Simulation summary

near-interfacial F_i defect in an a-HfO₂/a-InGa₃Zn₂O₈ stack, interface 1, 0.1 Å inside the a-HfO₂, the +1 charge state binding to 1 Hf and 1 Zn, the -1 state to 2 Hf and 1 Zn by HSE06 (remark: one site in one model; this method missed its lab check; includes rebonding) -> vertical charge transition level above the VBM of amorphous InGa₃Zn₂O₈ (charge 0 → -1) 2.64 eV, E_relax after vertical transition (0 → -1) 1.38 eV, total mass-weighted displacement, 0/-1 4.5 amu^½ Å